CoPt3CuNi3 (C2)
functional: HSE06
density of states within about 0.4 eV of the Fermi level: 0.304 states/eV per atom
spin polarisation near the Fermi level: -35.33 %
largest spin moment on one atom: 2.378 μB

BaCuSnSb (P2_1/m), neutral barium-site vacancy (V_Ba), 32-atom cell
functional: HSE06
density of states within about 0.4 eV of the Fermi level: 0.332 states/eV per atom

Cu2NiAsS4 (I-42m)
functional: PBEsol
density of states within about 0.4 eV of the Fermi level: 0.546 states/eV per atom

Re6Fe6AlGa3 (Fmm2)
functional: optPBE-vdW
density of states within about 0.4 eV of the Fermi level: 0.955 states/eV per atom
spin polarisation near the Fermi level: -14.78 %
largest spin moment on one atom: 2.351 μB